Calculated properties

compound  symmetry  system  method  remark  result
ordered Sn$_{0.5}$Ge$_{0.5}$SSe  No. 8  under biaxial strain of -1% in the (100) plane  HSE06+D3  -  lattice parameter a 13.84 Å; cell length b 3.577 Å; c 6.203 Å; D$_{calc}$ 4.989 g/cc; average nearest-neighbor distance ⟨d$_{NN}$⟩ 2.483 Å; minimum first-shell coordination distance d$_{min}$ of Ge 2.424 Å
Pd7 Ta1  No. 12  -  DFT (r2SCAN)  -  formation energy -0.32 eV per atom
Ge6 Mo1 Ti2  No. 21  -  hybrid DFT (HSE06)  -  volume 15.3 Å3/atom
CaAgBi2  P4/nmm  -  PET-MAD-S 1.6 (machine-learned potential)  -  c$_{44}$ 14.31 GPa; Voigt-Reuss-Hill Poisson ratio ν$_{VRH}$ 0.334; polycrystalline longitudinal elastic wave velocity v$_l$ 2.780 km/s; aggregate shear-wave velocity V$_S$ 1.387 km/s; Debye temperature from elastic wave velocities 154.3 K
ordered In$_{0.2}$Al$_{0.8}$P$_{0.8}$As$_{0.2}$  No. 44  -  DFT (r2SCAN)  -  formation energy -0.64 eV per atom
Al1 Co8 Nb1 Ti2  No. 69  under biaxial strain of +2% in the (001) plane  PET-OMAD-S (machine-learned potential)  -  energy difference ΔE with respect to the unstrained lattice 8.726 meV/atom; average in-plane stress (tensile positive) 5.843 GPa
ordered Ga$_{0.5}$Al$_{1.5}$NAs  No. 8  under biaxial strain of -1.5% in the (010) plane  AM05  -  computed band gap 0.00 eV
Cr1 Cu1 Pd2  No. 69  -  DFT (r2SCAN)  -  computed band gap 0.00 eV
In2 O8 Zn5  No. 119  -  SevenNet-0 (machine-learned potential)  -  c$_{44}$ 47.89 GPa; Voigt-Reuss-Hill Poisson ratio ν$_{VRH}$ 0.355; polycrystalline longitudinal elastic wave velocity v$_l$ 4.977 km/s; aggregate shear-wave velocity V$_S$ 2.358 km/s; Debye temperature from elastic wave velocities 327.0 K
Ta6PdPt  Pm-3  +1.6% uniaxial strain along [111]  BEEF-vdW  -  volume 17.7 Å3/atom
C$_8$H$_{18}$P$_2$O$_4$  No. 12  -  rVV10  -  formation energy -0.41 eV per atom
Co1 Cu1 Ir1 Ti1  No. 93  -  PET-OMat-S (machine-learned potential)  without LO-TO splitting  highest phonon wavenumber at q = 0 (without LO–TO splitting) 338 cm^-1
MnCo2Pt4Ni  P2/m  -  PET-OMat-S (machine-learned potential)  -  volume 13.2 Å3/atom
Co8 Fe1  No. 139  [100] axis strained uniaxially by +2%  r2SCAN-L  -  net spin moment 1.77 μB per atom
Se3 Ti1  No. 63  -  GFN1-xTB (tight binding)  -  volume 18.6 Å3/atom
Ge1 S2  No. 227  -  DFT (r2SCAN)  -  computed min. direct gap 0.818 eV
Pb3 S3 Te4 Zn4  No. 160  -  DFT-PBEsol  -  formation energy -0.35 eV per atom
Lu2 O5 Sr2  No. 123  -  hybrid DFT (HSE06)  doubtful: the cell is unstable against strain in DFT  c$_{11}$ 149.6 GPa; c$_{12}$ 164.0 GPa; c$_{13}$ 59.83 GPa; c$_{33}$ 140.0 GPa; c$_{44}$ 32.87 GPa
Ca2 O4 Sn1  No. 55  under biaxial strain of +3% in the (100) plane, other dimensions fixed  DFT (r2SCAN)  -  average in-plane stress (tensile positive) 8.330 GPa
As2 S1 Te2  No. 166  -  hybrid DFT (HSE06)  -  computed min. direct gap 1.042 eV
Bi1 Ga1 H1 K1  No. 156  -  hybrid DFT (HSE06)  -  formation energy -0.30 eV per atom
Pt1 Se2 Te2 W1  -  2D form  optB86b-vdW  -  average DOS within approximately ±0.2 eV of the Fermi level 0.462 states/eV per atom
VFe2Ni3  P4/mmm  +0.8% biaxial strain in the (001) plane  DFT (r2SCAN)  -  net spin moment 1.17 μB per atom
V2PdAuS4  P312  -  DFT (LDA)  -  average DOS within approximately ±0.4 eV of the Fermi level 0.485 states/eV per atom